[PBE+D3] θ-Al2Cu (I4/mcm): D(E) averaged from about 0.4 eV below to about 0.4 eV above E_F = 0.349 states/eV per atom
[DFT-PBE] Mo₂NbO₈Ta (P1̄, triclinic): D(E) averaged from about 0.4 eV below to about 0.4 eV above E_F = 0.339 states/eV per atom, spin polarization near the Fermi level = 56.08 %, largest on-site spin moment = 2.244 Bohr magnetons
[DFT-PBEsol] C₃Hf₂NZr₂ (R3̄m, rhombohedral): D(E) averaged from about 0.4 eV below to about 0.4 eV above E_F = 0.159 states/eV per atom
[r²SCAN+rVV10] C₄NbSi₂Ta (P4̄2m, tetragonal): D(E) averaged from about 0.4 eV below to about 0.4 eV above E_F = 0.534 states/eV per atom